Calculated properties

SnGeSi4N8 in Pm, neutral N vacancy (site 7 of 8), 28-atom cell / DFT (LDA) (remark: doubtful: the moment doesn't fit the electron count, so bands are partly filled on this k-mesh) / net spin magnetic moment per cell: 0.500 μB / maximum local spin moment: 0.183 μB
TiSn2S2Se4 in P3m1, Nb substituting for Sn (next to 6 S), 25% Nb / PBE+D3(BJ) (remark: doubtful: the moment doesn't fit the electron count, so bands are partly filled on this k-mesh) / net spin magnetic moment per cell: 0.501 μB / maximum local spin moment: 0.270 μB
GeSi5N8 in I-4, Al substituting for Si (site 1 of 2), 1 in 10 / DFT-PBE / net spin magnetic moment per cell: 1 μB / maximum local spin moment: 0.132 μB
InAl6P5As2 in Imm2, Ge substituting for P (site 2 of 5), 10% Ge / DFT-PBEsol (remark: doubtful) / net spin magnetic moment per cell: 0.078 μB / maximum local spin moment: 0.015 μB
In4AlP5 in #8, ruthenium incorporated on the indium sublattice (site 4 of 4), substituted fraction x = 1/12 / DFT-PBE (remark: doubtful) / net spin magnetic moment per cell: 1 μB / maximum local spin moment: 0.431 μB
zincblende CdTe, bismuth incorporated on the tellurium sublattice, substituted fraction x = 1/16 / PBE+D3 (remark: doubtful) / net spin magnetic moment per cell: 0.000 μB / maximum local spin moment: 0.000 μB
kotoite (Mg3B2O6), copper incorporated on the magnesium sublattice (site 2 of 2), substituted fraction x = 1/12 / vdW-DF / net spin magnetic moment per cell: 1 μB / maximum local spin moment: 0.562 μB
Sc5InN6 in Cmmm, C substituting for N (site 3 of 4), 1 in 12 / DFT-PBE (remark: doubtful) / net spin magnetic moment per cell: 0.115 μB / maximum local spin moment: 0.032 μB
Zn3SSeTe in P3m1, Sb substituting for Se (site 1 of 2), 1 in 6 / HSEsol (remark: doubtful) / net spin magnetic moment per cell: 0.000 μB / maximum local spin moment: 0.000 μB
LiCuIn2Se4 in #82, neutral antisite copper on the indium sublattice (site 2 of 2), 32-site supercell / RPBE+D3 (remark: doubtful) / net spin magnetic moment per cell: 0.450 μB / maximum local spin moment: 0.066 μB
MnFe2Al in Immm, Cd substituting for Al, under +0.75% of biaxial strain in the (100) plane ({110} on the underlying cubic axes), 1 in 8 / DFT-PBEsol (remark: doubtful: the moment doesn't fit the electron count, so bands are partly filled on this k-mesh) / net spin magnetic moment per cell: 0.702 μB / maximum local spin moment: 2.170 μB
Ga4TeSe2S in #156, bismuth incorporated on the tellurium sublattice, substituted fraction x = 1/4 / PBE+D3(BJ) (remark: doubtful: the moment doesn't fit the electron count, so bands are partly filled on this k-mesh) / net spin magnetic moment per cell: 0.559 μB / maximum local spin moment: 0.140 μB
Hf3TiS4Se4 in #156, neutral selenium vacancy defect (site 3 of 4), 48-site supercell / DFT (r2SCAN) / net spin magnetic moment per cell: 2 μB / maximum local spin moment: 0.514 μB
Sc2O3 in #167, lead incorporated on the scandium sublattice, with 6.25% lead / DFT (r2SCAN) / net spin magnetic moment per cell: 1 μB / maximum local spin moment: 0.150 μB
TiSn2S6 in #164, tantalum incorporated on the titanium sublattice, substituted fraction x = 1/4 / LAK (remark: doubtful) / net spin magnetic moment per cell: 1 μB
SnSiO4 in #113, neutral silicon vacancy defect, 24-site supercell / DFT-PBE / net spin magnetic moment per cell: 4 μB / maximum local spin moment: 0.527 μB
Cd5SSe2Te2 in #160, indium incorporated on the cadmium sublattice (next to 1 Se and 3 Te), with 6.67% indium / DFT-PBE (remark: doubtful) / net spin magnetic moment per cell: 0.379 μB / maximum local spin moment: 0.025 μB
InGa2PAs2 in #156, selenium incorporated on the arsenic sublattice (next to 1 Ga and 3 In), with 25% selenium / DFT (r2SCAN) (remark: doubtful) / net spin magnetic moment per cell: 0.387 μB / maximum local spin moment: 0.044 μB
Ta2O5 in #55, chlorine incorporated on the oxygen sublattice (site 1 of 3), substituted fraction x = 1/20 / DFT-PBE / net spin magnetic moment per cell: 0.945 μB / maximum local spin moment: 0.338 μB
Rb3TaO8 in #121, neutral rubidium vacancy defect (12-fold site), 24-site supercell / MS2 / net spin magnetic moment per cell: 1 μB / maximum local spin moment: 0.082 μB
Ba2ZrPbO6 in I4/m, N substituting for O (4-fold site), 16.7% N / DFT-PBEsol / net spin magnetic moment per cell: 1 μB / maximum local spin moment: 0.650 μB
InGaS2, neutral Ga vacancy in a sheet, 36-atom cell / DFT-PBE (remark: doubtful) / net spin magnetic moment per cell: 0.494 μB / maximum local spin moment: 0.020 μB
B2S2Te in #109, antimony incorporated on the sulfur sublattice, substituted fraction x = 1/12 / PBE+D3(BJ) (remark: doubtful) / net spin magnetic moment per cell: 0.333 μB / maximum local spin moment: 0.045 μB
In3AlO6 in #146, germanium incorporated on the indium sublattice (site 3 of 3), with 16.7% germanium / r2SCAN+D3(BJ) (remark: doubtful) / net spin magnetic moment per cell: 0.094 μB / maximum local spin moment: 0.031 μB